First-principles data

formula	symmetry	case	theory	remark	result
ceria (CeO2)	Fm-3m	Pd in an interstitial position, Δμi = 0 for all elements, relative to the elemental phases	HSE06	a lower state may be missing; a hybrid suits this metal reservoir poorly; not checked against measurements	formation energy E_f of the defect with charge -1 for a Fermi level at the top of the valence band 6.89 eV
the gas-phase ligand exchange WOF4 + Al(C2H5)3 → WO(C2H5)F3 + Al(C2H5)2F	-	-	ωB97M-V//ωB97X-D3(BJ)	not checked against measurements	TS enthalpy at 298 K relative to separated reactants (singlet pathway, step 1 of 2) -37.4 kJ mol⁻¹